DFT (r2SCAN) gives Ag3ZnAl3 (R3m) an EFG Vzz (Al) of -1.24 ×10²¹ V/m², an aluminum electric field gradient (EFG) asymmetry parameter of 0.85, a magnitude of the Al quadrupole coupling constant of 4.41 MHz and a highest nuclear quadrupole resonance frequency of aluminum of 1.20 MHz.
DFT (r2SCAN) predicts that Ni5CuZn4 (P4/mmm) has an EFG Vzz (Cu) of 0.70 ×10²¹ V/m², a copper electric field gradient (EFG) asymmetry parameter of 0.00, a magnitude of the Cu quadrupole coupling constant of 3.73 MHz and a highest nuclear quadrupole resonance frequency of copper of 1.87 MHz.
DFT (r2SCAN) predicts that Nb3MoRu (Cmcm) has an EFG Vzz (Mo) of -2.81 ×10²¹ V/m², a molybdenum electric field gradient (EFG) asymmetry parameter of 0.19, a magnitude of the Mo quadrupole coupling constant of 1.49 MHz, a highest nuclear quadrupole resonance frequency of molybdenum of 0.445 MHz, an EFG Vzz (Ru) of 1.52 ×10²¹ V/m² and a ruthenium electric field gradient (EFG) asymmetry parameter of 0.83.
r2SCAN+rVV10 gives RbMgPuTe3 (P21/m) an EFG Vzz (Rb) of 1.23 ×10²¹ V/m², a rubidium electric field gradient (EFG) asymmetry parameter of 0.63, a magnitude of the Rb quadrupole coupling constant of 3.98 MHz, a highest nuclear quadrupole resonance frequency of rubidium of 2.12 MHz, an EFG Vzz (Mg) of -0.64 ×10²¹ V/m² and a magnesium electric field gradient (EFG) asymmetry parameter of 0.86.
DFT (r2SCAN) predicts that PtAgZn6 (P-6m2) has an EFG Vzz (Ag) of 0.58 ×10²¹ V/m² and a silver electric field gradient (EFG) asymmetry parameter of 0.00.
DFT (r2SCAN) gives Ca2MgIn8 (P4/mmm) an EFG Vzz (Ca) of -0.45 ×10²¹ V/m², a calcium electric field gradient (EFG) asymmetry parameter of 0.00, a magnitude of the Ca quadrupole coupling constant of 0.442 MHz, a highest nuclear quadrupole resonance frequency of calcium of 0.095 MHz, an EFG Vzz (Mg) of -0.21 ×10²¹ V/m² and a magnesium electric field gradient (EFG) asymmetry parameter of 0.00.
DFT (r2SCAN) gives RbNaHfF6 (P-31c) an EFG Vzz (F) of 2.67 ×10²¹ V/m² and a fluorine electric field gradient (EFG) asymmetry parameter of 0.09.
r2SCAN+rVV10 gives Cs3Pu3SbSe8 (R-3m) an EFG Vzz (Cs) of -12.3 ×10²¹ V/m², a cesium electric field gradient (EFG) asymmetry parameter of 0.47, a magnitude of the Cs quadrupole coupling constant of 1.02 MHz, a highest nuclear quadrupole resonance frequency of cesium of 0.213 MHz, an EFG Vzz (Sb) of -3.88 ×10²¹ V/m² and an antimony electric field gradient (EFG) asymmetry parameter of 0.00.
r2SCAN+rVV10 predicts that BaYAgTe3 (Cmcm) has an EFG Vzz (Y) of 1.75 ×10²¹ V/m² and an yttrium electric field gradient (EFG) asymmetry parameter of 0.71.
DFT (r2SCAN) predicts that Ca3Mg2Ga (Cmmm) has an EFG Vzz (Ga) of 0.87 ×10²¹ V/m², a gallium electric field gradient (EFG) asymmetry parameter of 0.82, a magnitude of the Ga quadrupole coupling constant of 3.58 MHz and a highest nuclear quadrupole resonance frequency of gallium of 1.98 MHz.
DFT (r2SCAN) gives Ta2CrRh (P4/mmm) an EFG Vzz (Ta) of 1.56 ×10²¹ V/m², a tantalum electric field gradient (EFG) asymmetry parameter of 0.00, a magnitude of the Ta quadrupole coupling constant of 119 MHz, a highest nuclear quadrupole resonance frequency of tantalum of 25.6 MHz, an EFG Vzz (Cr) of 2.53 ×10²¹ V/m² and a chromium electric field gradient (EFG) asymmetry parameter of 0.00.
DFT (r2SCAN) gives ordered Ga0.75Al0.25 (I4/mmm) an EFG Vzz (Al) of 0.52 ×10²¹ V/m², an aluminum electric field gradient (EFG) asymmetry parameter of 0.00, a magnitude of the Al quadrupole coupling constant of 1.84 MHz and a highest nuclear quadrupole resonance frequency of aluminum of 0.551 MHz.
DFT (r2SCAN) gives LaAgGe2S6 (C2/c) an EFG Vzz (Ge) of -4.52 ×10²¹ V/m², a germanium electric field gradient (EFG) asymmetry parameter of 0.36, a magnitude of the Ge quadrupole coupling constant of 21.4 MHz and a highest nuclear quadrupole resonance frequency of germanium of 3.53 MHz.
DFT (r2SCAN) predicts that Ba2Pd6ZnB (R-3m) has an EFG Vzz (B) of -0.24 ×10²¹ V/m², a boron electric field gradient (EFG) asymmetry parameter of 0.00, a magnitude of the B quadrupole coupling constant of 0.239 MHz and a highest nuclear quadrupole resonance frequency of boron of 0.120 MHz.
DFT (r2SCAN) predicts that AgAu7Ga2 (I4/mmm) has an EFG Vzz (Ag) of 0.75 ×10²¹ V/m² and a silver electric field gradient (EFG) asymmetry parameter of 0.00.
DFT (r2SCAN) gives BaSrH2F6 (C2/c) an EFG Vzz (Ba) of -6.08 ×10²¹ V/m², a barium electric field gradient (EFG) asymmetry parameter of 0.61, a magnitude of the Ba quadrupole coupling constant of 34.7 MHz, a highest nuclear quadrupole resonance frequency of barium of 18.4 MHz, an EFG Vzz (Sr) of -4.05 ×10²¹ V/m² and a strontium electric field gradient (EFG) asymmetry parameter of 0.46.
DFT (r2SCAN) predicts that ordered Ba2.5Sr0.5Zn2 (P4/mmm) has an EFG Vzz (Sr) of -0.72 ×10²¹ V/m², a strontium electric field gradient (EFG) asymmetry parameter of 0.00, a magnitude of the Sr quadrupole coupling constant of 5.29 MHz and a highest nuclear quadrupole resonance frequency of strontium of 0.882 MHz.
DFT (r2SCAN) gives ScAlGe2 (P4/mmm) an EFG Vzz (Al) of 1.54 ×10²¹ V/m², an aluminum electric field gradient (EFG) asymmetry parameter of 0.00, a magnitude of the Al quadrupole coupling constant of 5.47 MHz, a highest nuclear quadrupole resonance frequency of aluminum of 1.64 MHz, an EFG Vzz (Ge) of 10.2 ×10²¹ V/m² and a germanium electric field gradient (EFG) asymmetry parameter of 0.69.
r2SCAN+rVV10 predicts that chalcopyrite CdSnP2 (I-42d) has an EFG Vzz (Cd) of 2.08 ×10²¹ V/m², a cadmium electric field gradient (EFG) asymmetry parameter of 0.00, an EFG Vzz (Sn) of -0.22 ×10²¹ V/m², a tin electric field gradient (EFG) asymmetry parameter of 0.00, an EFG Vzz (P) of -6.16 ×10²¹ V/m² and a phosphorus electric field gradient (EFG) asymmetry parameter of 0.78.
r2SCAN+rVV10 predicts that Pt3SnBi5 (P2/m) has an EFG Vzz (Sn) of -12.4 ×10²¹ V/m² and a tin electric field gradient (EFG) asymmetry parameter of 0.77.
DFT (r2SCAN) gives Y2Rh (C2/m) an EFG Vzz (Rh) of 5.44 ×10²¹ V/m² and a rhodium electric field gradient (EFG) asymmetry parameter of 0.51.
r2SCAN+rVV10 predicts that Cs2ThBr2Cl4 (C2/m) has an EFG Vzz (Cs) of -1.58 ×10²¹ V/m², a cesium electric field gradient (EFG) asymmetry parameter of 0.96, a magnitude of the Cs quadrupole coupling constant of 0.131 MHz, a highest nuclear quadrupole resonance frequency of cesium of 0.025 MHz, an EFG Vzz (Th) of 14.4 ×10²¹ V/m² and a thorium electric field gradient (EFG) asymmetry parameter of 0.77.
DFT (r2SCAN) gives Mg4RhPt3 (P4/mmm) an EFG Vzz (Rh) of 1.57 ×10²¹ V/m² and a rhodium electric field gradient (EFG) asymmetry parameter of 0.00.
DFT (r2SCAN) predicts that Sr2LaPd4Ge4 (Immm) has an EFG Vzz (Sr) of 1.06 ×10²¹ V/m², a strontium electric field gradient (EFG) asymmetry parameter of 0.19, a magnitude of the Sr quadrupole coupling constant of 7.79 MHz, a highest nuclear quadrupole resonance frequency of strontium of 1.29 MHz, an EFG Vzz (La) of -4.19 ×10²¹ V/m² and a lanthanum electric field gradient (EFG) asymmetry parameter of 0.77.